| compound | symmetry | system | functional | remark | calculated energy gap [eV] |
|---|---|---|---|---|---|
| Hf2RuN3 | No. 71 | fixed Hf2NbN3 cell | rev-vdW-DF2 | - | 0.00 |
| Sc4SnO8 | C2/m | on the lattice of Ga4SnO8 | B3LYP | - | 6.15 |
| ZrScRu2Co4C2 | I4/mmm | - | HSE06 hybrid DFT | - | 0.00 |
| OsPdAs | F-43m | - | LDA (VWN) | - | 0.00 |
| Hf3TiCN3 | No. 25 | - | HSE06 hybrid DFT | - | 0.00 |
| TaRhAuMn | No. 119 | - | DFT (PBEsol) | - | 0.00 |
| ordered Hf0.25Zr0.25Ti0.5S2 | No. 156 | -1% [11-20] uniaxial strain | HSE06+D3(BJ) | - | 1.01 |
| Ag2O3 | No. 43 | - | PBE0 | - | 2.44 |
| PdS2Cl2 | No. 12 | - | rVV10 | - | 0.00 |
| Mg2ZnO3 | No. 164 | - | HSE06 hybrid DFT | - | 4.97 |
| SnSi5 | No. 119 | P = 3 GPa | DFT (PBEsol) | doubtful: the gap is so narrow that the bands may be crossed or inverted | 0.10 |
| TiMoN | No. 157 | - | HISS | - | 0.00 |
| In2C3N6 | No. 12 | +3% [100] uniaxial strain | HLE17 | - | 1.31 |
| WIr | No. 123 | - | HSE06 hybrid DFT | - | 0.00 |
| NaLuO2 | No. 194 | - | N12 | - | 3.91 |
| Cs2VOF5 | No. 107 | - | r2SCAN meta-GGA | - | 3.32 |
| La2PtSn3 | Imm2 | - | HSE06 hybrid DFT | - | 0.00 |
| TaPd4 | No. 87 | - | TASK | - | 0.00 |
| NaLi2P | No. 225 | - | LMBJ | - | 2.47 |
| In2SnSe5 | No. 1 | - | HSE06 hybrid DFT | - | 1.82 |
| V3Cu | No. 65 | - | SCAN+rVV10 | - | 0.00 |
| WS2O | No. 191 | - | HSE06 hybrid DFT | - | 0.00 |
| In4Sb3P | Cm | -1% uniaxial strain along [001] | DFT (PBEsol) | - | 0.00 |
| Cd2SnO4 | No. 12 | - | HSE06 hybrid DFT | - | 1.96 |
| AgCuCo2O4 | No. 187 | fixed AgCuFe2O4 cell | HSE03 | - | 1.90 |
| Ra3SrS4 | No. 65 | - | HSE06 hybrid DFT | - | 3.23 |
| Ag2GeSe2Te | No. 44 | - | HSE06 hybrid DFT | doubtful | 0.38 |
| In3S2 | C2/m | - | HSE06 hybrid DFT | - | 0.00 |
| LiIn3Mn4Sn4 | No. 107 | - | rev-vdW-DF2 | - | 0.00 |
| Mg2La2Ag2Si3Ge | C2 | - | r2SCAN+SOC | - | 0.00 |
| Ba3SrO4 | Pm-3m | +3% shear strain between [110] and [001] | ωB97X | - | 8.37 |
| KRbIn2As2O | Cm | +2.25% shear strain between [010] and [100] | HSE06 hybrid DFT | - | 1.45 |